Simulation summary

Within r²SCAN+SOC, La3Cd2As6 (space group C2/m) (r2SCAN-optimized geometry with lattice parameters b < c < a) is found to have a product ρλ of resistivity and mean free path (constant mean free path, from the conductivity's mean over directions) of 36.6 ×10⁻¹⁶ Ω m².
C14 YOs2 (space group P6_3/mmc) was studied in PBEsol (remark: not checked against measurements; the phonons aren't converged; the lattice has imaginary phonons at 295 K in one or more functionals), where its product ρλ of resistivity and mean free path (constant mean free path, along a) equals 12.6 ×10⁻¹⁶ Ω m², its product ρλ of resistivity and mean free path (constant mean free path, along c) equals 6.80 ×10⁻¹⁶ Ω m² and its product ρλ of resistivity and mean free path (constant mean free path, averaged over directions) equals 9.81 ×10⁻¹⁶ Ω m².